Computed values

| Compound | System | Method | Remark | Result |
|---|---|---|---|---|
| the aqueous cleavage of the Ta-N bond of TaO(OH)2-NHTaO(OH)2 (a cluster model of the oxidised surface of a nitride of Ta) by HO2⁻ (keeping its O-O bond) | 3 further explicit waters, etchant at 1 mol/L, a path on which the metal first binds the new group | LC-ωPBE-D3(BJ)/SMD//B3LYP-D4 | this method missed its lab check; the change with temperature is unreliable; the metal has fewer neighbors than in many solids, so may react far more easily than its film; the metal may hold too few waters; ωB97M-V's barriers on metals are below measured ones; forms with a further bridge, which can be much lower, were left out | log10 k (Eyring, per bond, k in s⁻¹, 80 °C, 1 M etchant) 2.6 |
| the aqueous oxidation of the Ge-Ge bond of Ge(OH)F2-GeH3 (a cluster model of germanium) by peracetic acid | 3 further explicit waters, etchant at 1 mol/L, multistep oxidation | LC-ωPBE-D3(BJ)/SMD//B3LYP-D4 | this method missed its lab check; the change with temperature is unreliable; B3LYP-D4 and ωB97M-V disagree, so the saddle may be misplaced; ωB97M-V's barriers for Ge and SiGe are far above those from measured etch rates | log10 k (Eyring, per bond, k in s⁻¹, 80 °C, 1 M etchant) -7.5 |
| hydrolytic cleavage of the silicon–oxygen bond of the SiO2 model compound SiF3-OSiH3 by H2O in an aqueous medium | 6 further explicit waters, in pure water, associative path | LC-ωPBE-D3(BJ)/SMD//B3LYP-D4 | this method missed its lab check; the change with temperature is unreliable; rough, as its top isn't a saddle | lg(k/s⁻¹) per bond from Eyring theory in pure H2O at 80 °C 7.4; lg(k/s⁻¹) per bond from Eyring theory in pure H2O at 160 °C 6.9 |
| the aqueous cleavage of the Si-H bond of Si(OSiH3)2(SiH3)-H (a cluster model of silicon's native oxide) by HF2⁻ with NH4⁺ | 3 further explicit waters, etchant at 1 mol/L, its parts already together, associative path | r2SCAN-D4/SMD//B3LYP-D4 | this method missed its lab check; the change with temperature is unreliable | common logarithm of the transition-state theory (TST) rate per bond per second with 1 molar pre-associated etchant at 80 °C 4.3 |